{"formula": "MgO", "sg": "No. 225", "case": "B-N pair (B_Mg–N_O), charge +1, spin 1/2, about Cs symmetry, nucleus: Mg with 5 O at 2.04 to 2.13 Å and 1 N at 2.25 Å, 2.25 Å from the atom with the most spin, mean of 2 alike", "xc": "PBEsol on HSE06 geometries", "remark": "this charge is never the stable one; the isotropic part lacks core polarization", "isotropic ²⁵Mg hyperfine coupling a [MHz]": 1.89, "axial ²⁵Mg hyperfine coupling b (A∥ = a + 2b) [MHz]": -0.46}
{"formula": "hexagonal BN", "case": "Mg-Si pair (Mg_B–Si_B), at the measured lattice, charge +1, spin 1/2, about C1 symmetry, nucleus: Mg with 4 N at 1.92 to 2.19 Å, part of the defect, 2.0 Å from the atom with the most spin", "xc": "r2SCAN on HSE06 geometries", "remark": "the isotropic part lacks core polarization", "isotropic ²⁵Mg hyperfine coupling a [MHz]": 6.27, "axial ²⁵Mg hyperfine coupling b (A∥ = a + 2b) [MHz]": -0.72}
{"formula": "4H-SiC", "case": "Mg-Mg pair (Mg_Si–Mg_Si), 4H polytype, charge -1, spin 3/2, on the hexagonal site of Si and the quasi-cubic site of Si, about C1 symmetry, nucleus: Mg with 4 C at 2.05 to 2.15 Å, part of the defect, 2.09 Å from the atom with the most spin", "xc": "DD-PBE0 on HSE06 geometries", "remark": "the isotropic part lacks core polarization", "isotropic ²⁵Mg hyperfine coupling a [MHz]": 2.94, "axial ²⁵Mg hyperfine coupling b (A∥ = a + 2b) [MHz]": -0.90}
{"formula": "monoclinic HfO2", "case": "Mg-S pair (Mg_Hf–S_O), charge +1, spin 1/2, on the O site with 3 Hf at a mean 2.08 Å, about C1 symmetry, nucleus: Mg with 6 O at 2.00 to 2.47 Å and 1 S at 2.43 Å, part of the defect, 2.43 Å from the atom with the most spin", "xc": "r2SCAN on HSE06 geometries", "remark": "this charge is never the stable one; the isotropic part lacks core polarization", "isotropic ²⁵Mg hyperfine coupling a [MHz]": 1.33, "axial ²⁵Mg hyperfine coupling b (A∥ = a + 2b) [MHz]": -0.15}
{"formula": "wurtzite GaN", "sg": "P63mc", "case": "Mg on Ga's site next to Zn on Ga's site, charge -1, spin 1/2, about C1 symmetry, nucleus: Mg with 4 N at 2.01 to 2.10 Å, part of the defect, 2.1 Å from the atom with the most spin", "xc": "HSE06 hybrid DFT", "remark": "the isotropic part lacks core polarization", "isotropic ²⁵Mg hyperfine coupling a [MHz]": 2.97, "axial ²⁵Mg hyperfine coupling b (A∥ = a + 2b) [MHz]": -1.36}
{"formula": "diamond (C)", "case": "B-Mg pair (B_C–Mg_C), charge 0, spin 1/2, about Cs symmetry, nucleus: Mg with 11 C at 1.87 to 2.59 Å and 1 B at 1.88 Å, part of the defect, 1.92 Å from the atom with the most spin", "xc": "HSE06 hybrid DFT", "remark": "the isotropic part lacks core polarization", "isotropic ²⁵Mg hyperfine coupling a [MHz]": 17.9, "axial ²⁵Mg hyperfine coupling b (A∥ = a + 2b) [MHz]": -5.87}
{"formula": "cubic GaP", "case": "Mg-vacancy pair (Mg_Ga–V_P), charge -3, spin 1/2, about Cs symmetry, nucleus: Mg with 3 P at 2.59 to 2.64 Å and 3 Ga at 2.80 to 2.95 Å, part of the defect, 2.94 Å from the atom with the most spin", "xc": "HSE06 hybrid DFT", "remark": "the isotropic part lacks core polarization", "isotropic ²⁵Mg hyperfine coupling a [MHz]": 1.63, "axial ²⁵Mg hyperfine coupling b (A∥ = a + 2b) [MHz]": -0.71}
{"formula": "2H-AlN", "case": "Mg-Mg pair (Mg_Al–Mg_Al), charge +1, spin 3/2, about C1 symmetry, nucleus: Mg with 4 N at 1.97 to 2.13 Å, part of the defect, 2.05 Å from the atom with the most spin", "xc": "HSE06 hybrid DFT", "remark": "the isotropic part lacks core polarization", "isotropic ²⁵Mg hyperfine coupling a [MHz]": 5.06, "axial ²⁵Mg hyperfine coupling b (A∥ = a + 2b) [MHz]": -0.73}